Q: What does r2SCAN + T-matrix and Boltzmann transport give for a Be substitutional on Si in 3C-SiC (-2 charge state, 1 × 10²⁰ defects per cm³, excluding phonon scattering by free carriers) (remark: this method missed its lab check on dopants that give free carriers; the defect's scattering is probably a little low; the change in the bonds probably reaches beyond the atoms calculated)?
A: The κL (300 K, boundary MFP 20 nm) is 33.7 W/(m·K), the κL (300 K, boundary MFP 100 nm) is 90.2 W/(m·K) and the κL (300 K, boundary MFP 1000 nm) is 204 W/(m·K).